Calculated properties

[WC] Co3NiRh2Ti2 [No. 69], +2.4% uniaxial strain parallel to [001]: density of states within about 0.2 eV of the Fermi level = 1.172 states/eV per atom
[optB88-vdW] Hg2Pb3SeTe4 [No. 166]: volume = 31.5 Å³ per atom
[PET-OMat-S (machine-learned potential)] NiPt2Y2 [No. 71]: lowest optical phonon at the zone centre (negative if imaginary) = 51.34 cm⁻¹
[PBEsol] CaMg5P4 [No. 164]: formation energy = -0.81 eV per atom
[r2SCAN] As2BiIn4N [No. 160], lattice fixed to that of In4NAs2Sb: mean distance to the nearest neighbour = 2.479 Å, mean distance from the Bi site to its 4 nearest neighbours = 2.827 Å
[PBEsol] Rb2VCl3F [Immm], +0.8% uniaxial strain along [001] (remark: not the ground state): calculated band gap = 0.00 eV
[r2SCAN] CN2Nb2Ti [No. 156]: formation energy = -1.04 eV per atom
[HSE06] CdGa2Ti [No. 123]: lowest optical phonon at the zone centre (negative if imaginary) = 114.8 cm⁻¹